Q: What does GGA-PBEsol give for Mg2Hg3Te5 (I-4m2)?
A: The c33 is 47.14 GPa, the c44 is 17.39 GPa, the ν_VRH is 0.353, the longitudinal wave speed c_L in a polycrystal is 2.996 km/s, the polycrystalline shear wave velocity is 1.429 km/s and the elastic Debye temperature θ_D is 147.5 K.

Q: What does r²SCAN give for AsInMnSe (R3m, No. 160) (remark: not the ground state)?
A: The c33 is 87.51 GPa, the c44 is 17.15 GPa, the maximum atom-resolved spin moment is 4.492 μ_B, the ν_VRH is 0.330, the longitudinal wave speed c_L in a polycrystal is 4.118 km/s and the polycrystalline shear wave velocity is 2.076 km/s.

Q: What does r²SCAN give for H6MgPbSr (P3m1, No. 156) (constrained to the BaSrMgH6 lattice)?
A: The c33 is 42.63 GPa, the c44 is 9.08 GPa, the ν_VRH is 0.225, the longitudinal wave speed c_L in a polycrystal is 3.061 km/s, the polycrystalline shear wave velocity is 1.824 km/s and the elastic Debye temperature θ_D is 254.8 K.

Task: estimate the r²SCAN result for Ag2NiW3 (P4/mmm, No. 123).
Answer: c33 295.6 GPa, c44 110.6 GPa, ν_VRH 0.369, longitudinal wave speed c_L in a polycrystal 4.524 km/s, polycrystalline shear wave velocity 2.060 km/s and elastic Debye temperature θ_D 279.3 K

Task: estimate the GGA-PBEsol result for BaCuZnGe2 (I-4m2).
Answer: c33 101.7 GPa, c44 48.66 GPa, ν_VRH 0.250, longitudinal wave speed c_L in a polycrystal 4.255 km/s, polycrystalline shear wave velocity 2.455 km/s and elastic Debye temperature θ_D 298.9 K

Q: What does GGA-PBEsol give for Pd8Ag (I4/mmm)?
A: The c33 is 234.6 GPa, the c44 is 83.82 GPa, the ν_VRH is 0.366, the longitudinal wave speed c_L in a polycrystal is 4.730 km/s, the polycrystalline shear wave velocity is 2.175 km/s and the elastic Debye temperature θ_D is 297.5 K.

Task: estimate the GGA-PBEsol result for CdLi2S4Si (I-42m, No. 121).
Answer: c33 52.75 GPa, c44 20.53 GPa, ν_VRH 0.321, longitudinal wave speed c_L in a polycrystal 4.922 km/s, polycrystalline shear wave velocity 2.526 km/s and elastic Debye temperature θ_D 309.6 K

Q: What does rev-vdW-DF2 give for tin(IV) sulfide (SnS2) (R-3m, No. 166)?
A: The c33 is 28.51 GPa, the c44 is 8.35 GPa and the ν_VRH is 0.243.

Q: What does GGA-PBEsol give for In3O2Y6 (I4/mmm, No. 139)?
A: The c33 is 107.5 GPa, the c44 is 23.78 GPa, the ν_VRH is 0.305, the longitudinal wave speed c_L in a polycrystal is 4.450 km/s, the polycrystalline shear wave velocity is 2.356 km/s and the elastic Debye temperature θ_D is 272.6 K.

Task: estimate the HSE result for AuGaS2 (P4_2/m, No. 84) (constrained to the AuAlS2 lattice).
Answer: c33 57.72 GPa, c44 4.79 GPa, ν_VRH 0.262, longitudinal wave speed c_L in a polycrystal 1.936 km/s, polycrystalline shear wave velocity 1.099 km/s and elastic Debye temperature θ_D 117.7 K

Q: What does GGA-PBEsol give for Lu2O2Sc (I4/mmm, No. 139)?
A: The c33 is 82.43 GPa, the c44 is 18.53 GPa, the ν_VRH is 0.273, the longitudinal wave speed c_L in a polycrystal is 3.821 km/s, the polycrystalline shear wave velocity is 2.134 km/s and the elastic Debye temperature θ_D is 255.9 K.

Q: What does r²SCAN give for Cs2CeI6 (P-3m1)?
A: The c33 is 16.49 GPa, the c44 is 1.32 GPa, the ν_VRH is 0.341, the longitudinal wave speed c_L in a polycrystal is 1.784 km/s, the polycrystalline shear wave velocity is 0.877 km/s and the elastic Debye temperature θ_D is 80.69 K.

Task: estimate the GGA-PBEsol result for NiPRh (P4/nmm, No. 129).
Answer: c33 461.6 GPa, c44 92.47 GPa, ν_VRH 0.336, longitudinal wave speed c_L in a polycrystal 6.411 km/s, polycrystalline shear wave velocity 3.184 km/s and elastic Debye temperature θ_D 468.8 K

Task: estimate the r²SCAN result for ordered AuAl0.5Ga0.5O2 (R-3m, No. 166).
Answer: c33 490.4 GPa, c44 31.21 GPa, ν_VRH 0.338, longitudinal wave speed c_L in a polycrystal 5.282 km/s, polycrystalline shear wave velocity 2.615 km/s and elastic Debye temperature θ_D 386.3 K

Q: What does HSE give for Cs2O4ScY (P-3m1, No. 164)?
A: The c33 is 174.2 GPa, the c44 is 25.65 GPa, the ν_VRH is 0.281, the longitudinal wave speed c_L in a polycrystal is 5.262 km/s, the polycrystalline shear wave velocity is 2.901 km/s and the elastic Debye temperature θ_D is 372.6 K.

Q: What does GGA-PBEsol give for AgAu5 (P-62m, No. 189)?
A: The c33 is 225.8 GPa, the c44 is 25.96 GPa, the ν_VRH is 0.410, the longitudinal wave speed c_L in a polycrystal is 3.387 km/s, the polycrystalline shear wave velocity is 1.321 km/s and the elastic Debye temperature θ_D is 173.7 K.

Task: estimate the GGA-PBEsol result for W2Ir3Ru3 (P-3m1) (on the lattice of Nb2Ir3Ru3).
Answer: c33 646.6 GPa, c44 177.3 GPa, ν_VRH 0.240, longitudinal wave speed c_L in a polycrystal 5.738 km/s, polycrystalline shear wave velocity 3.354 km/s and elastic Debye temperature θ_D 454.6 K

Q: What does HSE give for Ag2AlCuSc4 (R-3m, No. 166)?
A: The c33 is 166.5 GPa, the c44 is 36.88 GPa, the ν_VRH is 0.297, the longitudinal wave speed c_L in a polycrystal is 5.151 km/s, the polycrystalline shear wave velocity is 2.765 km/s and the elastic Debye temperature θ_D is 342.1 K.

Q: What does r²SCAN give for MgSb2Sn2 (R-3m, No. 166) (constrained to the MgSn2As2 lattice)?
A: The c33 is 117.4 GPa, the c44 is 62.58 GPa, the ν_VRH is 0.311, the longitudinal wave speed c_L in a polycrystal is 4.597 km/s, the polycrystalline shear wave velocity is 2.409 km/s and the elastic Debye temperature θ_D is 277.6 K.

Task: estimate the GGA-PBEsol result for Mo5Ti3 (P4/mmm, No. 123).
Answer: c33 314.0 GPa, c44 48.03 GPa, ν_VRH 0.354, longitudinal wave speed c_L in a polycrystal 5.861 km/s, polycrystalline shear wave velocity 2.787 km/s and elastic Debye temperature θ_D 376.0 K

Task: estimate the r²SCAN result for rutile WO2 (P42/mnm).
Answer: c33 539.8 GPa, c44 158.3 GPa and ν_VRH 0.283

Task: estimate the PBEsol+D3(BJ) result for Ba2BiBr (R-3m, No. 166) (remark: doubtful: it relaxed to a cell whose proportions differ from the given one's by over 8%).
Answer: c33 20.52 GPa, c44 30.18 GPa, ν_VRH 0.265, longitudinal wave speed c_L in a polycrystal 2.633 km/s, polycrystalline shear wave velocity 1.489 km/s and elastic Debye temperature θ_D 146.7 K

Q: What does r²SCAN give for CuRuSrZn (R3m, No. 160)?
A: The c33 is 105.2 GPa, the c44 is 11.43 GPa and the ν_VRH is 0.319.

Task: estimate the GGA-PBEsol result for Al4Cu3Ru (P4/mmm, No. 123).
Answer: c33 183.4 GPa, c44 107.8 GPa, ν_VRH 0.334, longitudinal wave speed c_L in a polycrystal 5.973 km/s, polycrystalline shear wave velocity 2.983 km/s and elastic Debye temperature θ_D 424.6 K

Q: What does GGA-PBEsol give for CaGa2GeO6 (R-3, No. 148)?
A: The c33 is 159.3 GPa, the c44 is 38.46 GPa, the ν_VRH is 0.273, the longitudinal wave speed c_L in a polycrystal is 6.575 km/s, the polycrystalline shear wave velocity is 3.674 km/s and the elastic Debye temperature θ_D is 531.6 K.

Task: estimate the r²SCAN result for Ca2LuP3Pt7 (I-4m2, No. 119).
Answer: c33 248.4 GPa, c44 61.23 GPa, ν_VRH 0.336, longitudinal wave speed c_L in a polycrystal 4.340 km/s, polycrystalline shear wave velocity 2.156 km/s and elastic Debye temperature θ_D 278.3 K

Q: What does r²SCAN give for MoRu5Si4 (P4/mmm, No. 123)?
A: The c33 is 500.8 GPa, the c44 is 88.33 GPa, the ν_VRH is 0.312, the longitudinal wave speed c_L in a polycrystal is 6.951 km/s, the polycrystalline shear wave velocity is 3.630 km/s and the elastic Debye temperature θ_D is 517.2 K.

Task: estimate the WC result for Pb2TiZn (P4/mmm, No. 123).
Answer: c33 121.0 GPa, c44 22.64 GPa, ν_VRH 0.379, longitudinal wave speed c_L in a polycrystal 3.099 km/s, polycrystalline shear wave velocity 1.367 km/s and elastic Debye temperature θ_D 165.0 K

Task: estimate the HSE result for ReMoP2 (P63/mmc).
Answer: c33 541.7 GPa, c44 211.5 GPa, ν_VRH 0.266, longitudinal wave speed c_L in a polycrystal 6.718 km/s, polycrystalline shear wave velocity 3.795 km/s and elastic Debye temperature θ_D 521.9 K

Q: What does GGA-PBEsol give for Au2MoNb2 (I4/mmm, No. 139)?
A: The c33 is 301.3 GPa, the c44 is 71.50 GPa, the ν_VRH is 0.346, the longitudinal wave speed c_L in a polycrystal is 4.828 km/s, the polycrystalline shear wave velocity is 2.342 km/s and the elastic Debye temperature θ_D is 306.2 K.

Task: estimate the r²SCAN result for Ba2F2MgSe2 (P-4m2, No. 115).
Answer: c33 65.32 GPa, c44 32.42 GPa, ν_VRH 0.276, longitudinal wave speed c_L in a polycrystal 4.197 km/s, polycrystalline shear wave velocity 2.334 km/s and elastic Debye temperature θ_D 266.2 K

Task: estimate the r²SCAN result for Au4Mg3Ta (P4/mmm, No. 123).
Answer: c33 136.5 GPa, c44 74.25 GPa, ν_VRH 0.320, longitudinal wave speed c_L in a polycrystal 3.749 km/s, polycrystalline shear wave velocity 1.928 km/s and elastic Debye temperature θ_D 248.3 K